Simulation summary

PBE gives Cr7MoN8 in Cm (+1.5% biaxial strain in the (001) plane, other dimensions held) (remark: doubtful) a mean nearest-neighbour distance of 1.992 Å, a shortest bond length from Mo to its first coordination sphere of 2.057 Å and a maximum first-shell bond length around molybdenum of 2.167 Å.

PBE gives hexagonal Ni3AgBi in P-6m2, No. 187 (on the lattice of Ni3InBi) a mean nearest-neighbour distance of 2.552 Å and an average nearest-neighbor distance at the 8-coordinate Ag site of 2.754 Å.

rVV10 gives orthorhombic PbMnCl6 in Pmma, No. 51 (on the lattice of PbTiCl6) a mean nearest-neighbour distance of 2.590 Å and an average nearest-neighbor distance at the 6-coordinate Mn site of 2.428 Å.

PBEsol predicts that CaZn3O4 in R3m (-3.6% uniaxial strain along [11-20], other dimensions held) has a mean nearest-neighbour distance of 1.980 Å, a shortest bond length from Ca to its first coordination sphere of 2.145 Å and a maximum first-shell bond length around calcium of 2.384 Å.

PBEsol gives monoclinic VCuI2H in P2/m, No. 10 (on the lattice of VCuI2F) a mean nearest-neighbour distance of 2.418 Å and an average nearest-neighbor distance at the 2-coordinate H site of 1.982 Å.

PBE+D3(BJ) gives hexagonal NbMoS4 in P-6m2, No. 187 (+1.5% uniaxial strain along [11-20], other dimensions held) a mean nearest-neighbour distance of 2.431 Å, a shortest bond length from Nb to its first coordination sphere of 2.449 Å and a maximum first-shell bond length around niobium of 2.456 Å.

PBEsol predicts that tetragonal Tl2SbBi in P4/mmm, No. 123 (+2% uniaxial strain along [001], other dimensions held) has a mean nearest-neighbour distance of 3.349 Å, a shortest bond length from Tl to its first coordination sphere of 3.349 Å and a maximum first-shell bond length around thallium of 3.547 Å.

PBE+D3(BJ) gives rhombohedral AuBiAsI in R3m, No. 160 (on the lattice of AuBiAsBr) a mean nearest-neighbour distance of 2.577 Å and an average nearest-neighbor distance at the 3-coordinate I site of 2.814 Å.

PBE gives hexagonal Ru8SiGe3 in P-6m2, No. 187 (on the lattice of Co8SiGe3) a mean nearest-neighbour distance of 2.354 Å and an average Ru-site bond length (first coordination sphere) of 2.553 Å.

PBE+D3(BJ) gives a nanosheet of Mo2SeTe3 (+3% biaxial strain in its plane) a mean nearest-neighbour distance of 2.671 Å, an out-of-plane distance between the outermost atoms of 10.13 Å, a shortest bond length from Te to its first coordination sphere of 2.691 Å and a maximum first-shell bond length around tellurium of 2.872 Å.

PBE predicts that cubic Sr2TiSnO6 in Fm-3m, No. 225 (-2.4% uniaxial strain along [110], other dimensions held) has a mean nearest-neighbour distance of 2.120 Å, a shortest bond length from O to its first coordination sphere of 1.936 Å and a maximum first-shell bond length around oxygen of 2.060 Å.

PBE predicts that rock-salt CdO (+1.6% uniaxial strain along [110], other dimensions held) has a mean nearest-neighbour distance of 2.391 Å, a shortest bond length from O to its first coordination sphere of 2.391 Å and a maximum first-shell bond length around oxygen of 2.411 Å.

PBEsol predicts that rhombohedral Hg2Mg3S4Se in R3m, No. 160 (+2% biaxial strain in the (0001) plane, other dimensions held) has a mean nearest-neighbour distance of 2.524 Å, a shortest bond length from Hg to its first coordination sphere of 2.564 Å and a maximum first-shell bond length around mercury of 2.631 Å.

PBE+D3(BJ) gives trigonal InGa3TeSe3 in P3m1, No. 156 (+1.5% biaxial strain in the (0001) plane, other dimensions held) a mean nearest-neighbour distance of 2.558 Å, a shortest bond length from Te to its first coordination sphere of 2.650 Å and a maximum first-shell bond length around tellurium of 2.650 Å.

PBE+D3(BJ) gives monoclinic TiWMo2Se6Te2 in Cm, No. 8 (+1% biaxial strain in the (100) plane, other dimensions held) a mean nearest-neighbour distance of 2.567 Å, a shortest bond length from W to its first coordination sphere of 2.537 Å and a maximum first-shell bond length around tungsten of 2.737 Å.

PBEsol predicts that C54-TiSi2 (+3.6% biaxial strain in the (001) plane, other dimensions held) has a mean nearest-neighbour distance of 2.551 Å, a shortest bond length from Ti to its first coordination sphere of 2.561 Å and a maximum first-shell bond length around titanium of 2.844 Å.